First-principles data

Compound; Case; Method; Remark; Lower limit of log10 of the uptake rate on oxidised TiN over that on SiO2 (250 °C); Lower limit of log10 of the uptake rate on oxidised TiN over that on SiO2 (350 °C); Upper limit of log10 of the uptake rate on oxidised TiN over that on SiO2 (250 °C); Upper limit of log10 of the uptake rate on oxidised TiN over that on SiO2 (350 °C)
TiN(111) having a complete layer of O at the next N positions with H on one O in three, as against amorphous SiO2 with 4.1 OH/nm²; initial uptake of tricarbonyl(trimethylenemethane)ruthenium with no inhibitor, P_prec = 10 Pa; transition-state theory on rev-vdW-DF2//r2SCAN+rVV10 (no better than guessing on published processes); "this method missed its lab check on sticking probabilities; first steps on ideal surfaces, not a film's selectivity; one patch of a glass that a learned potential made; the limits are for a further step that takes 1 s or no time; the reference surface relaxed to a lower form; the slab has a lower form; this approach missed its lab check on selectivity; uptake on oxidised TiN may be too low"; -6.4; -7.0; -4.0; -0.8